Calculated properties

When BeZnGe2As2P2 in C2 is calculated with PET-MAD-S 1.6 (machine-learned potential), the transverse speed of sound in a polycrystal is 3.324 km/s and the elastic Debye temperature is 403.9 K. When NiPtAs4 in No. 14 is calculated with r²SCAN, the transverse speed of sound in a polycrystal is 3.114 km/s and the elastic Debye temperature is 399.4 K. When CsKPt4Se6 in No. 160 is calculated with PET-MAD-S 1.6 (machine-learned potential), the transverse speed of sound in a polycrystal is 1.380 km/s and the elastic Debye temperature is 151.2 K. When In2VPO8 in No. 38 is calculated with CHGNet 0.3.0 (machine-learned potential), the transverse speed of sound in a polycrystal is 2.444 km/s and the elastic Debye temperature is 342.9 K. When CuPt3Al12 in No. 229 is calculated with EAM (force field), the transverse speed of sound in a polycrystal is 2.693 km/s and the elastic Debye temperature is 363.0 K. When FeNi3O4 in No. 221 is calculated with SevenNet-l3i5 (machine-learned potential) (remark: not the ground state), the transverse speed of sound in a polycrystal is 3.834 km/s and the elastic Debye temperature is 600.3 K. When Ba3TiNb2O9 in No. 164 is calculated with SevenNet-l3i5 (machine-learned potential), the transverse speed of sound in a polycrystal is 3.556 km/s and the elastic Debye temperature is 489.9 K. We ran GGA-PBE on LaSnPb2 in No. 123 and found that its transverse speed of sound in a polycrystal is 1.552 km/s and its elastic Debye temperature is 166.4 K. We ran PET-MAD-S 1.6 (machine-learned potential) on Y2ScGaAlN5 in No. 8 and found that its transverse speed of sound in a polycrystal is 3.355 km/s and its elastic Debye temperature is 491.7 K. We ran PET-MAD-S 1.6 (machine-learned potential) on Y6Cd2AlGaS14 in No. 143 and found that its transverse speed of sound in a polycrystal is 2.841 km/s and its elastic Debye temperature is 338.6 K. When Ag6NbVO8 in No. 5 is calculated with PET-OMat-S (machine-learned potential), the transverse speed of sound in a polycrystal is 1.407 km/s and the elastic Debye temperature is 188.6 K. When Sc2TaNbO8 in No. 71 is calculated with GGA-PBEsol, the transverse speed of sound in a polycrystal is 4.035 km/s and the elastic Debye temperature is 589.1 K. When MgAl7 in No. 187 is calculated with MACE-MPA-0 (machine-learned potential), the transverse speed of sound in a polycrystal is 2.549 km/s and the elastic Debye temperature is 332.5 K. We ran PET-OMat-S (machine-learned potential) on In12P6As3Bi2Sb in No. 1 and found that its transverse speed of sound in a polycrystal is 2.073 km/s and its elastic Debye temperature is 221.1 K. When FeTeS in No. 31 is calculated with r²SCAN, the transverse speed of sound in a polycrystal is 3.680 km/s and the elastic Debye temperature is 467.1 K. We ran r²SCAN+rVV10 on AlNbO4 in No. 60 and found that its transverse speed of sound in a polycrystal is 4.922 km/s and its elastic Debye temperature is 759.5 K. We ran MACE-MPA-0 (machine-learned potential) on Mg2Zn2SiGeS8 in No. 12 and found that its transverse speed of sound in a polycrystal is 2.683 km/s and its elastic Debye temperature is 334.1 K. When Pd6SiGe2 in No. 174 is calculated with PET-OMAD-S (machine-learned potential), the transverse speed of sound in a polycrystal is 2.092 km/s and the elastic Debye temperature is 288.3 K. When Cs2LiGaHF5 in Cm is calculated with GGA-PBEsol, the transverse speed of sound in a polycrystal is 1.532 km/s and the elastic Debye temperature is 199.4 K. We ran SevenNet-0 (machine-learned potential) on Zn2SnGeO6 in No. 146 and found that its transverse speed of sound in a polycrystal is 2.171 km/s and its elastic Debye temperature is 328.1 K. When Hg2ZnTeS2 in Imm2 is calculated with GGA-PBE, the transverse speed of sound in a polycrystal is 1.650 km/s and the elastic Debye temperature is 182.5 K. When Y2Al3GaN6 in No. 1 is calculated with PET-OMat-S (machine-learned potential), the transverse speed of sound in a polycrystal is 4.104 km/s and the elastic Debye temperature is 582.5 K. When Mg2InGa3O8 in R-3m is calculated with SevenNet-l3i5 (machine-learned potential), the transverse speed of sound in a polycrystal is 3.557 km/s and the elastic Debye temperature is 526.1 K. When AlInGa2O6 in No. 146 is calculated with r²SCAN, the transverse speed of sound in a polycrystal is 3.942 km/s and the elastic Debye temperature is 607.4 K.